Ta2HfN3 (P-6m2), on the lattice of Ta2NbN3; GGA-PBEsol; mean distance to the nearest neighbour: 2.204 Å; mean distance from the Hf site to its 6 nearest neighbours: 2.241 Å
CuNiRu (I4mm, #107), on the lattice of CoNiCu; GGA-PBEsol; mean distance to the nearest neighbour: 2.432 Å; mean distance from the Ru site to its 12 nearest neighbours: 2.494 Å
CoIr (R-3m, #166), +3.6% uniaxial strain along [11-20], other dimensions held; LDA; mean distance to the nearest neighbour: 2.548 Å; shortest distance from Ir to its first shell of neighbours: 2.548 Å; longest distance from Ir to its first shell of neighbours: 2.706 Å
ZrGa2 (Fddd), on the lattice of ZrSn2; GGA-PBE; mean distance to the nearest neighbour: 2.958 Å; mean distance from the Ga site to its 10 nearest neighbours: 3.173 Å
FeMnLi2O4 (P2, #3), -1.5% biaxial strain in the (001) plane, other dimensions held; GGA-PBE; mean distance to the nearest neighbour: 1.976 Å; shortest distance from O to its first shell of neighbours: 1.904 Å
ZrTi2O6 (Immm, #71), on the lattice of Hf2ZrO6; r²SCAN; mean distance to the nearest neighbour: 2.133 Å; mean distance from the Ti site to its 8 nearest neighbours: 2.167 Å
Ru2PAs (Pmc2_1, #26), +2.25% shear strain between [010] and [001]; GGA-PBE; mean distance to the nearest neighbour: 2.327 Å; shortest distance from Ru to its first shell of neighbours: 2.252 Å; longest distance from Ru to its first shell of neighbours: 2.613 Å
V3NbO8 (P2/m, #10), +2.4% shear strain between [100] and [010]; GGA-PBEsol; mean distance to the nearest neighbour: 1.906 Å; shortest distance from O to its first shell of neighbours: 1.827 Å; longest distance from O to its first shell of neighbours: 2.089 Å
Ge2Sb2Se2Te3 (Cm, #8), +1.5% biaxial strain in the (100) plane, other dimensions held; GGA-PBEsol; mean distance to the nearest neighbour: 2.747 Å; shortest distance from Se to its first shell of neighbours: 2.520 Å; longest distance from Se to its first shell of neighbours: 3.355 Å
h-WO3 (P6/mmm, #191), +1.6% uniaxial strain along [0001], other dimensions held; GGA-PBEsol; mean distance to the nearest neighbour: 1.913 Å; shortest distance from W to its first shell of neighbours: 1.906 Å; longest distance from W to its first shell of neighbours: 1.935 Å
Zn2CdMgO4 (P3m1, #156), +2.25% biaxial strain in the (11-20) plane, other dimensions held; GGA-PBE; mean distance to the nearest neighbour: 2.043 Å; shortest distance from O to its first shell of neighbours: 2.008 Å; longest distance from O to its first shell of neighbours: 2.284 Å
Ge3Si13 (Cm, #8), +1.6% biaxial strain in the (001) plane, other dimensions held; GGA-PBE; mean distance to the nearest neighbour: 2.400 Å; shortest distance from Ge to its first shell of neighbours: 2.439 Å; longest distance from Ge to its first shell of neighbours: 2.513 Å
PVO4 (Cmmm, #65), +2.4% biaxial strain in the (001) plane, other dimensions held; GGA-PBEsol; mean distance to the nearest neighbour: 1.765 Å; shortest distance from O to its first shell of neighbours: 1.700 Å; longest distance from O to its first shell of neighbours: 1.759 Å
CdSbS2Br (C2/m, #12), +3% uniaxial strain along [100], other dimensions held; r²SCAN; mean distance to the nearest neighbour: 2.595 Å; shortest distance from S to its first shell of neighbours: 2.468 Å; longest distance from S to its first shell of neighbours: 3.041 Å
FeBaO3 (Pm-3m, #221), on the lattice of SrFeO3; GGA-PBEsol; mean distance to the nearest neighbour: 2.055 Å; mean distance from the Ba site to its 12 nearest neighbours: 2.684 Å
Ga4CoTh (Cmcm, #63), -4.5% uniaxial strain along [001], other dimensions held; r²SCAN; mean distance to the nearest neighbour: 2.516 Å; shortest distance from Ga to its first shell of neighbours: 2.290 Å; longest distance from Ga to its first shell of neighbours: 3.156 Å